Calculated properties

* triniobium octabromide, free-standing 2D crystal: HSE06 (remark: doubtful) work function 4.51 eV
* Ti2As in Pnma, orthorhombic, (001) surface, 8.1 Å thin film: r2SCAN density of states within about 0.2 eV of the Fermi level 0.889 states/eV per atom
* WScN3 in P2_1/m, monoclinic: r2SCAN volume 14.0 Å³ per atom
* Al2Ga3ScN6 in P-4m2, tetragonal, Ge_Ga (site 1 of 2), 1/12 substitution: r2SCAN lattice constant a 3.193 Å, lattice constant c 13.59 Å, mean distance from the doped site to its 4 nearest neighbours 1.894 Å, change in volume per atom 0.189 %
* Sc2Ge3S3Te3 in R3m: LDA density of states within about 0.4 eV of the Fermi level 0.276 states/eV per atom
* Mo3WS6Te2 in P3m1, trigonal, Fe_Mo (site 1 of 3), 1/9 substitution: r2SCAN+rVV10 substitution energy 3.37 eV
* Zr4O4TeS3 in Cm, monoclinic: r2SCAN+D3(BJ) density 5.314 g/cm³, mean distance to the nearest neighbour 2.295 Å, lattice constant a 19.53 Å, lattice constant b 3.564 Å, lattice constant c 6.172 Å, β of the conventional cell 108.3 °
* Mg3Hf3Zr in P63/m, (0001) surface, 7.4 Å film: r2SCAN computed band gap 0.00 eV
* NbMo7 in R-3m: HSEsol density of states within about 0.4 eV of the Fermi level 0.407 states/eV per atom
* Al2Te2ClI in Cm, monoclinic, Ti_Al (next to 1 Cl), 1/12 substitution: LDA (remark: doubtful) computed widest gap near the Fermi level 1.148 eV
* cubic dititanium carbide, B_C, dopant: B, 25%: HSE06 density of states within about 0.4 eV of the Fermi level 0.418 states/eV per atom
* MgSc3Fe8 in R3m, neutral Sc vacancy (next to 12 Fe, 3 Mg and 1 Sc), 36-atom cell, from the pure elements: r2SCAN formation energy 3.40 eV
* FeLiCl4 in I-4, tetragonal: PBEsol elastic constant C33 11.66 GPa, elastic constant C44 4.81 GPa, largest spin moment on one atom 3.672 μB, longitudinal speed of sound in a polycrystal 2.088 km/s
* AuNb3 in P4/mmm, tetragonal, (110) surface, 11.9 Å thin film: optB88-vdW density of states within about 0.2 eV of the Fermi level 0.944 states/eV per atom
* Y2NiIn in P4/mmm: PBEsol (remark: without LO-TO splitting) highest zone-center phonon 166 cm⁻¹
* Al5Ga3As8 in Pm, monoclinic, Si_Al (site 2 of 5), 1/10 substitution: LDA (remark: doubtful: it includes the strain energy of another functional's geometry) substitution energy 1.83 eV